We ran r2SCAN on Al6N5As (Cm) and found that its formation energy from the elements is -1.2 eV atom⁻¹.

When rhombohedral Au₄GaSb (gold gallium antimonide) (R3) is calculated with PBEsol, the formation energy from the elements is 0.0 eV atom⁻¹.

When Ca3CrReSe7 (I4mm) is calculated with PET-OMat-S (machine-learned potential), the formation energy from the elements is -0.8 eV atom⁻¹.

When monoclinic In₃AlSb₃As (Pm) is calculated with PET-OMat-S (machine-learned potential), the formation energy from the elements is -0.1 eV atom⁻¹.

When rhombohedral InGaZnO₄ (indium gallium zinc oxide) (R3m) is calculated with PBE, the formation energy from the elements is -1.6 eV atom⁻¹.

As measured, KHS (R-3m) has a formation enthalpy of -63.2 kcal/mol (298 K). When monoclinic KHS (P2₁/m) is calculated with SevenNet-0 (machine-learned potential), the formation energy from the elements is -0.8 eV atom⁻¹.

We ran SevenNet-l3i5 (machine-learned potential) on CoCu (P2/m) and found that its formation energy from the elements is 0.1 eV atom⁻¹.

When rhombohedral ordered Ge₀.₇₅Si₀.₂₅ (R3m) is calculated with r2SCAN, the formation energy from the elements is 0.0 eV atom⁻¹.

We ran revPBE on trigonal ReTe₂ (rhenium telluride) (P3̄m1) (remark: doubtful: it includes the strain energy of another functional's geometry) and found that its formation energy from the elements is 0.3 eV atom⁻¹.

When trigonal Al₅BN₆ (P3m1) is calculated with PET-MAD-S 1.6 (machine-learned potential), the formation energy from the elements is -1.4 eV atom⁻¹.

When monoclinic intermetallic CoNi₂Ag₃ (Cm) is calculated with PBEsol, the formation energy from the elements is 0.4 eV atom⁻¹.

We ran rSCAN on tetragonal Pb₂SnTiO₆ (lead tin titanium oxide) (P4/mmm) (remark: doubtful: it includes the strain energy of another functional's geometry) and found that its formation energy from the elements is -2.1 eV atom⁻¹.

We ran vdW-DF-C09 on hexagonal TaNbW₂Se₈ (tantalum niobium tungsten selenide) (P6̄m2) and found that its formation energy from the elements is -0.7 eV atom⁻¹.

When trigonal AlBNSb (P3m1) is calculated with PBE (remark: doubtful: it includes the strain energy of another functional's geometry), the formation energy from the elements is 0.3 eV atom⁻¹.

We ran r2SCAN on tetragonal CsLaSn₂O₆ (cesium lanthanum tin oxide) (I4̄2m) (remark: doubtful: it includes the strain energy of another functional's geometry) and found that its formation energy from the elements is -2.2 eV atom⁻¹.

We ran PBE on cubic Ba₆SnPbO₂ (barium tin lead oxide) (Fm3̄m) (remark: doubtful) and found that its formation energy from the elements is -1.4 eV atom⁻¹.